Computed values

| crystal | space group | case | theory | result |
|---|---|---|---|---|
| TlAgSe | Pnma | - | DD-RSH-CAM with spin-orbit coupling | computed electronic band gap 0.91 eV |
| TbMgNi | Cmcm, no. 63 | - | r²SCAN | ρ 6.35 g/cm3; formation energy ΔE_cp relative to the most competing phases -11 meV/atom; total density of states (TDOS) at E_F 0.64 per eV per atom |
| V₄Ru₅Zn(112̄0) surface | R3̄m, no. 166 | - | r²SCAN | surface formation energy 2.59 J/m² |
| breithauptite (NiSb) | P6₃/mmc, no. 194 | (112̄3) face, no spin | r²SCAN | surface formation energy 1.00 J/m² |